Formula  Space group  Functional  Shortest Te–neighbor distance in the first coordination shell [Å]  Largest Te–ligand distance in the first coordination shell [Å]
Pt$_2$Ge$_2$TeS  P2$_1$  r²SCAN  2.596  2.638
W$_4$SeTe$_7$  Cm  r2SCAN+rVV10  2.716  2.737